- Ga4Rh4Zr3HfMg4 (space group P-43m, #215): PET-OMat-S (machine-learned potential) mean atomic volume 17.3 Å³ per atom
- PtSe2Br2 (space group C2/m, #12): r2SCAN+rVV10 mean atomic volume 24.7 Å³ per atom
- PtZn8 (space group I4/mmm): GGA-PBEsol mean atomic volume 13.8 Å³ per atom
- Pt5LiAg2 (space group Fmmm): PET-OMat-S (machine-learned potential) mean atomic volume 15.6 Å³ per atom
- MgRb2Cl2I2 (space group I4/mmm, #139): SevenNet-l3i5+D3(BJ) (machine-learned potential) mean atomic volume 33.3 Å³ per atom
- Au6La5Sr (space group Cmmm, #65): GGA-PBEsol mean atomic volume 25.9 Å³ per atom
- CaMgC3 (space group Pmn21): HSE mean atomic volume 14.6 Å³ per atom
- Ga2ZrHf (space group I-4m2, #119): MACE-MPA-0 (machine-learned potential) mean atomic volume 18.9 Å³ per atom